NaMgAlSe3 (space group C2/c) by MACE-MPA-0 (machine-learned potential) → average volume per atom 25 Å^3/atom
S5TaV (space group I4mm) by LDA → average volume per atom 30 Å^3/atom
As3Sn4 (space group R-3m), uniaxial strain ∥ [1-100]: +2.4% by PET-MAD-S 1.6 (machine-learned potential) → energy difference ΔE with respect to the unstrained lattice 3.035 meV per atom, uniaxial stress (+ tensile, − compressive) 1.665 GPa
FeSi2 (space group P4/mmm), -0.75% uniaxial strain along [100] by PET-OMat-S (machine-learned potential) (remark: without LO-TO splitting) → highest-frequency Γ mode without LO–TO splitting 534 cm-1
CsF2Na (space group P4/mmm) by PET-MAD-S 1.6 (machine-learned potential) (remark: without LO-TO splitting) → highest-frequency Γ mode without LO–TO splitting 273 cm-1
3R-tungsten disulfide, pressurized to 1 GPa by GFN1-xTB (tight binding) → lowest zone-centre optic mode frequency (negative when imaginary) 312.0 cm-1
Ni3Ru2Zn (space group P4/mmm) by MACE-MPA-0 (machine-learned potential) → C44 134.4 GPa
AuBi4Rh (space group I422) by PBE → computed band-gap energy 0.0 eV
SD-Li2NO2P, +3% biaxial strain parallel to (010) by HSE06@PBE → computed band-gap energy 7.1 eV
CoPt (space group P6_3/mmc), collinear AFM, moments changing sign from one (0001) plane to the next by WC → average DOS within approximately ±0.4 eV of the Fermi level 1.515 states/eV per atom, maximum local spin moment 1.774 μ_B; vs measured: CoPt (CuAuI type, P4/mmm): ordered moment = 1.6 μB (for Co, atomically ordered)
Al2B5InN8 (space group I-4m2) by PET-OMat-S (machine-learned potential) → lowest zone-centre optic mode frequency (negative when imaginary) 102.3 cm-1
titanium tetrafluoride (space group I4/mmm) by LDA (remark: doubtful: it relaxed to a cell whose proportions differ from the given one's by over 8%) → average volume per atom 11 Å^3/atom
AlGaIn2O6 (space group Cm) by LDA → computed smallest valence-to-conduction band gap at the same k-point 1.514 eV
Cd2STe2Zn (space group Imm2), -1% biaxial strain parallel to (001) by Stillinger-Weber (force field) → energy difference ΔE with respect to the unstrained lattice 1.182 meV per atom, mean biaxial stress (tension positive) -0.659 GPa
C4NbTa3 (space group Cmmm), uniaxial strain ∥ [010]: -3% by PBE → average DOS within approximately ±0.2 eV of the Fermi level 0.330 states/eV per atom, energy difference ΔE with respect to the unstrained lattice 24.68 meV per atom, uniaxial stress (+ tensile, − compressive) -24.75 GPa
CsCl-type TmCd (space group Pm-3m) by PET-OMat-S (machine-learned potential) → formation energy -0.3 eV atom⁻¹
cadmium ferrite (space group I4_1/amd) by PBE → magnetic moment 0.0 μB per atom
AlN4Sc3 (space group R-3m), under uniaxial strain of -1.5% in the [11-20] direction, other dimensions fixed by PBE → energy difference ΔE with respect to the unstrained lattice 3.391 meV per atom, uniaxial stress (+ tensile, − compressive) -6.537 GPa
Hf2N5Nb2Zr (space group Imm2), lattice parameters set to ZrTi2Nb2N5 values by PBE → average DOS within approximately ±0.2 eV of the Fermi level 0.363 states/eV per atom
Au6Ga2Gd3 (space group Im-3m) by PBE+U → average volume per atom 22 Å^3/atom
Cu3Pd3Sn2 (space group R-3m) by PBE → average DOS within approximately ±0.2 eV of the Fermi level 0.318 states/eV per atom
aluminum tantalate (space group I4_1md) by PBEsol → lowest zone-centre optic mode frequency (negative when imaginary) 98.25 cm-1, ε∞ (isotropic average) 4.746, directionally averaged long-wavelength refractive index 2.179, birefringence n∥ − n⊥ relative to the optic axis 0.027
Al3Cd2GaS8 (space group C2), +4.5% biaxial strain parallel to (010) by revTPSS → computed smallest valence-to-conduction band gap at the same k-point 2.390 eV
Cs2Pb2ClBr5 (space group Fmm2) by PBE0@PBE → computed band-gap energy 3.0 eV
CsF, sheet by CHGNet 0.3.0 (machine-learned potential) → average two-dimensional elastic modulus E2D 22.57 N/m
rock-salt sodium bromide, uniaxial strain ∥ [001]: +1% by PBE → lowest zone-centre optic mode frequency (negative when imaginary) 114.7 cm-1, ε∞ (isotropic average) 2.828, directionally averaged long-wavelength refractive index 1.682, birefringence n∥ − n⊥ relative to the optic axis 0.000; vs measured: unstrained NaBr (Fm-3m): electronic permittivity = 2.59, refractive index = 1.616 (at 2000 nm)
MoO8TaV (space group Cm), -4.5% biaxial strain parallel to (100) by PBEsol → orientationally averaged effective hole mass (harmonic average) 2.349 m0, energy difference ΔE with respect to the unstrained lattice 53.96 meV per atom, mean biaxial stress (tension positive) -15.18 GPa
fluorite-type cobalt disilicide (space group Fm-3m) by PBEsol → θD from the mean sound velocity 544.4 K; vs measured: Debye temperature = 520 K (calorimetric, low-temperature specific heat)
Ga4Li4SSe7 (space group P3m1) by PBE+D3(BJ) → formation energy -0.6 eV atom⁻¹
AlB2N3 (space group Cmc2_1), pressurized to 12 GPa by r²SCAN → average volume per atom 7 Å^3/atom
GaInO3 (space group R32), +1.5% uniaxial strain along [0001], other dimensions held by r²SCAN → computed smallest valence-to-conduction band gap at the same k-point 2.362 eV; vs measured: unstrained GaInO3 (β-Ga2O3 type, C2/m): band gap = 3.3 eV (approximate)
Mo3Ru5 (space group Pmm2), +1.5% biaxial strain in the (001) plane by r²SCAN → largest Mo–ligand distance in the first coordination shell 2.831 Å, out-of-plane strain normal to (001) -1.250 %